Computed values

SbTaTi2 in P42/mmc, substitutional Nb on the Ta site (NbTa), site fraction 1/8 | HSE06 | substitutional energy: -0.31 eV
Lu3O6Sc in R-3, substitutional Cd on the Sc site (CdSc) (site 1 of 2), site fraction 1/4 | TM (remark: doubtful: it includes the strain energy of another functional's geometry) | substitutional energy: 8.10 eV
Ni2In2Bi in P3m1, Si substituting for Bi, 1 in 6 | PBEsol (remark: doubtful) | substitutional energy: -0.72 eV
HfN3Y2 in P-3m1, substitutional Sn on the Hf site (SnHf), site fraction 1/4 | PBEsol | substitutional energy: 5.59 eV
CoCuNiSi in F-43m, substitutional Ir on the Co site (IrCo), site fraction 1/8 | PBEsol | substitutional energy: 0.05 eV
Ba2CdO6Po in Fm-3m, substitutional Cl on the O site (ClO), site fraction 1/24 | r2SCAN (remark: doubtful) | substitutional energy: 1.42 eV
Hf4ZrN4 in I4/m, W substituting for Hf, 1 in 16 | HSE06 (remark: doubtful: it includes the strain energy of another functional's geometry) | substitutional energy: 3.20 eV
In3Te4 in R-3m, substitutional Ga on the In site (GaIn) (site 1 of 2), site fraction 1/12 | optPBE-vdW | substitutional energy: 0.23 eV
FeSi-type RuSi, substitutional Li on the Ru site (LiRu), site fraction 1/16 | HSE06 (remark: doubtful: it includes the strain energy of another functional's geometry) | substitutional energy: 1.22 eV
N2Zn3 in Ia-3, substitutional Li on the Zn site (LiZn), site fraction 1/24 | vdW-DF-cx (remark: doubtful: it includes the strain energy of another functional's geometry) | substitutional energy: -0.50 eV
sinoite (N2OSi2), substitutional Cd on the Si site (CdSi), site fraction 1/16 | HSE06 | substitutional energy: 9.61 eV
Mg2Ga in P31c, Si substituting for Ga (9-fold site), 1 in 18 | vdW-DF-cx (remark: doubtful: it includes the strain energy of another functional's geometry) | substitutional energy: 0.18 eV